Calculated properties

CH2NH2* dissociation to CHNH2* + H* at the (0001) surface of cobalt was studied in rev-vdW-DF2 (remark: not checked against measurements), where its ΔE_rxn (species adsorbed separately) equals -0.04 eV. the reaction Rh(CH3)Cl2* + H* → RhCl2* + CH4* on Rh(111) was studied in rev-vdW-DF2 (remark: this method missed its lab check), where its Ea relative to separately adsorbed reactants equals 0.59 eV. Within PBEsol, wurtzite-structure AlN with 6.25% anion-site occupancy by oxygen and 2.08% charge-compensating metal-site vacancies (free of stress, Al47N45O3 per cell, easiest unconstrained route found for 180° polarization switching in 48 formula units) (remark: not checked against measurements) is found to have a polarization switching barrier of 80.8 meV per formula unit. 4-atom Cu cluster on the Ti(0001) surface (most stable flat-lying geometry) was studied in PBEsol (remark: the program warned about an electronic state; the slab's magnetism may be an artefact), where its smallest Cu-Cu separation within the cluster equals 2.51 Å, its closest contact with a surface Ti atom equals 2.39 Å, its Hirshfeld-partitioned net spin moment on the supported cluster equals 0.0 μ_B and its energy to detach the cluster from the support with its shape held frozen (positive if bound) equals 11.32 eV.